trigonal Gd2SiI2 (space group P-3m1); r2SCAN+rVV10; E(VB) − E(VB−1) in the spin channel of the valence-band maximum 0.00 eV
orthorhombic Yb3B5O12 (space group Pmna); r2SCAN; E(VB) − E(VB−1) in the spin channel of the valence-band maximum 0.00 eV; energy offset to the valence-band maximum of the other spin channel 0.27 eV
orthorhombic VLa2BaO5 (space group Immm); r2SCAN+U; E(VB) − E(VB−1) in the spin channel of the valence-band maximum 0.17 eV
cubic NpPa3Tl4O12 (space group Im-3m); r2SCAN; E(VB) − E(VB−1) in the spin channel of the valence-band maximum 0.40 eV
double perovskite PtNiLa2O6; r2SCAN+U; E(VB) − E(VB−1) in the spin channel of the valence-band maximum 0.00 eV
monoclinic Ni2P3O10 (space group P21/m); r2SCAN+U; E(VB) − E(VB−1) in the spin channel of the valence-band maximum 0.00 eV
triclinic C40H28MnN2O6 (space group P-1); r2SCAN+rVV10; E(VB) − E(VB−1) in the spin channel of the valence-band maximum 0.17 eV; energy offset to the valence-band maximum of the other spin channel 0.93 eV
triclinic Fe2Ti3SbP6O24 (space group P1); r2SCAN+U; E(VB) − E(VB−1) in the spin channel of the valence-band maximum 0.93 eV; energy offset to the valence-band maximum of the other spin channel 0.81 eV
MnGa2Se4 (space group I-42m); r2SCAN; E(VB) − E(VB−1) in the spin channel of the valence-band maximum 0.00 eV
Tl2NpI4Br2 (space group C2/m); r2SCAN+rVV10; E(VB) − E(VB−1) in the spin channel of the valence-band maximum 0.00 eV
monoclinic Ta2La5O12 (space group C2/m); r2SCAN; E(VB) − E(VB−1) in the spin channel of the valence-band maximum 2.86 eV
orthorhombic MgGdCsTe3 (space group Cmcm); r2SCAN+rVV10; E(VB) − E(VB−1) in the spin channel of the valence-band maximum 0.01 eV